At the PBEsol level, CaPbS2 in P4/mmm shows a calculated density of 5.338 g cm⁻³, an average nearest-neighbour interatomic distance of 2.891 Å, a mean interatomic distance between calcium and its 6 nearest neighbouring atoms of 2.893 Å and a mean interatomic distance between lead and its 6 nearest neighbouring atoms of 2.893 Å.
According to PBEsol+D3, LiPN2 in I-42d (at 5 GPa) has a calculated smallest direct gap of 4.407 eV.
At the PET-OMAD-S (machine-learned potential) level, K2ClF in P4/mmm shows an average volume per atom of 25.7 Å^3/atom.
According to PET-OMAD-S (machine-learned potential), titanium orthosilicate (TiSiO4) in F-43m has a bulk elastic modulus of 112 GPa.